DFT results

formula, symmetry, system, method, remark, result
amorphous In-Ga-Zn-O (In:Ga:Zn = 1:1:4), -, "Zn atom (neighbours O at 1.91, 2.05, 2.05 and 2.07 Å; nearest metal Ga at 2.68 Å; 2.16 Å from the defect) at an O vacancy (charge +2; the missing O was bonded to 4 Zn; nearest metals Zn at 2.0 Å, Zn at 2.1 Å, Zn at 2.2 Å, Zn at 2.8 Å and Zn at 3.3 Å)", LAK ΔSCF on r2SCAN geometries, "not checked against measurements; a learned potential made the glass; without the cell's charged background, about 0.2 eV higher per unit of positive charge", Zn 2p core-level binding energy shift relative to the Zn average in the defect-free film 0.47 eV
"hydroxylated (-111) surface of monoclinic HfO2 (2.3 terminal OH/nm², 2.3 bridging OH/nm², 2.3 H2O/nm²)", -, surface Hf atom (bonded to 6 O; 2.1 Å below the surface's top heavy atom; one of 3 alike), r2SCAN+rVV10, -, length of the shortest hafnium–oxygen bond 1.98 angstrom; longest Hf–O bond length 2.18 angstrom
Si, #227, "Cr interstitial at the 90° Shockley partial dislocation, Burgers vector 1/6⟨112⟩, line along ⟨110⟩, glide plane (111), core structure: glide set, with the double-period reconstruction, one defect per 15.4 Å of line", HSE06 on r2SCAN geometries, the same calculation in r2SCAN missed its lab check, binding energy to the dislocation in charge state +1 (positive = attractive) 0.50 eV
"Ru(0001), with a quarter layer of O in hcp hollows (2×2)", -, "surface O atom (bonded to 3 Ru, and to Si of the adsorbate; 0.2 Å above the adsorbate-free surface's top heavy atom) beside intact adsorbed Si2Cl6, coverage 0.99 per nm²", r2SCAN on r2SCAN+rVV10 geometries, "at best metastable, as a reacted form is lower", "Bader atomic charge q(O) in the electronic ground state -1.22 e; O Bader charge (core-hole state, incl. hole charge) -0.83 e"
amorphous SiO2 with 4.1 OH per nm², -, "tetrakis(dimethylamido)hafnium adsorbed on a full inhibitor layer of butanoic acid (bound by nPrCOOH + OH* → C4H7O2* + H2O; 3.4 per nm²), 1.45 nm² cell", transition-state theory on optB88-vdW//r2SCAN+rVV10, not checked against measurements; one patch of a glass that a learned potential made; the slab has a lower form; with estimated vibrations, Arrhenius activation energy for molecular desorption (250 °C) 1.07 eV; base-10 logarithm of the rate constant for desorption of the intact molecule in s⁻¹ at 150 °C 6.4; base-10 logarithm of the rate constant for desorption of the intact molecule in s⁻¹ at 250 °C 8.8; base-10 logarithm of the rate constant for desorption of the intact molecule in s⁻¹ at 350 °C 10.5
phosphosilicate glass with one P to eight Si (modelled as Si32P4O74), -, "reaction P=O + NH3 → P(NH2)-OH of one molecule with one P=O bond, at one 1.45 Å bond picked as typical, with the attacked P bonded to 4 O, and the double bond's O to 1 P, in the product", r2SCAN+rVV10, the glass is a bond-switching model; other bonds change too, distance from the attacked P to the double bond's O 1.60 Å; distance between the attacked P and the N of the molecule 1.83 angstrom; distance between the N of the molecule and the transferred H 3.32 angstrom; distance from the double bond's O to the transferred H 0.97 Å
monoclinic ZrO2, -, "C substitutional on O (CO), charge +2, spin 1, on the O site with 3 Zr at a mean 2.09 Å, about C1 symmetry, nucleus: Zr with 6 O at 2.03 to 2.32 Å and 1 C at 2.44 Å, 2.44 Å from the atom with the most spin", HSE06, this charge is never the stable one; the ground state is unsure, f component of the site's PAW-sphere spin magnetisation 0.002 electrons
the gas-phase dissociative electron attachment e⁻ + Ta(OH)2 → Ta(OH) + OH⁻, -, -, B2GP-PLYP-D3(BJ)//ωB97X-D3(BJ), not checked against measurements; a ground state's spin is unsure; spin-contaminated, reaction threshold energy from thermochemistry at 0 K 4.22 eV
CH3CH(CH3)NCCH3 adsorbate on the Al/Ni-terminated NiAl(110) facet, -, -, rev-vdW-DF2, this method missed its lab check, "ΔEf (vs. CH4(g), NH3(g), H2(g)) 3.67 eV"
a-InGaZnO4, -, "O atom (bonded to 1 In, 1 Ga and 2 Zn; 2.74 Å from the defect) at an O vacancy holding two H (charge 0; as two H on metals; the missing O was bonded to 1 Ga and 2 Zn; nearest metals Zn at 1.5 Å, Zn at 2.7 Å, Zn at 2.8 Å, Zn at 3.5 Å and Ga at 3.5 Å)", r²SCAN, not checked against measurements; a learned potential made the glass; the structure isn't a minimum in HSE06; includes a lasting rearrangement of the glass; with the core hole its sign may differ, "O 1s binding energy shift in the initial-state approximation, relative to the O mean in the pristine film 0.55 eV; defect-induced initial-state shift in the O 1s binding energy of the same atom 0.02 eV"
gas-phase dissociative electron attachment e⁻ + SH(OMe) → SH⁻ + OCH3, -, -, PBE0-D3(BJ)//ωB97X-D3(BJ), not checked against measurements, reaction threshold energy from thermochemistry at 0 K 0.20 eV
diffusion of the Al self-interstitial along the coincidence interface of RuAl(110) with Ti-terminated TiN(111), -, "matched at 13:21 surface cells, rotated by 11.3°, TiN strained by 1.7% and -1.2%", RPBE, "the same calculation in r2SCAN missed its lab check; an idealized interface; the defect's lowest form includes an antisite, and might come apart; may depend on the cell's width", migration barrier along [001] 1.03 eV; migration barrier along [1-10] 1.03 eV
unpassivated W(110) surface, -, "reaction Ru(dmbd)(CO)3 → Ru(dmbd)(CO)2* + CO* (dissociative adsorption; dmbd = 2,3-dimethylbutadiene), 1.13 nm² supercell", rev-vdW-DF2//r2SCAN+rVV10, r2SCAN+rVV10 missed its lab check on barriers, Ea from the adsorbed state 0.69 eV; apparent activation energy (TS relative to the separated reactants) -4.26 eV; reverse activation energy 0.35 eV
SiO2 layer on the (110) surface of silicon, -, "Si atom (bonded to 1 H at 1.52 Å, 1 O at 1.72 Å and 3 Si at 2.36 to 2.43 Å; bonded to the added H; 0.5 Å into the Si from the interface) at interstitial H (charge -1; 0.1 Å into the Si from the interface) in a stack", r2SCAN ΔSCF on HSE06 geometries, atoms' shifts narrowly missed their lab check; one small model of the interface; the frozen core made Si's shifts 12% too large in test molecules, Si 2p binding energy shift with respect to the same atom without the defect -0.92 eV
beta-Si3N4, P63/m, "Mg on Si's site, charge -2, Cs symmetry, local vibrational mode: the 2nd highest of 3, mostly of atoms other than the defect's Mg", PBEsol at r2SCAN's lattice, -, harmonic frequency 1183 cm^-1
amorphous In-Ga-Zn oxide (In:Ga:Zn = 4:2:3), -, "O atom (bonded to 1 In, 1 Ga and 1 Zn; 2.74 Å from the defect) at interstitial H (charge -1; as a hydroxyl; nearest metals Zn at 2.6 Å, In at 2.6 Å, In at 2.7 Å, Ga at 2.8 Å and Ga at 3.1 Å)", r²SCAN, "such values missed their lab check; a learned potential made the glass; it may ionize in a larger cell; metals trap two of the electrons, and in HSE06 such forms are almost never as stable as charge +1", ¹⁷O NMR quadrupolar coupling parameter C_Q 3.17 MHz; quadrupolar asymmetry 0.40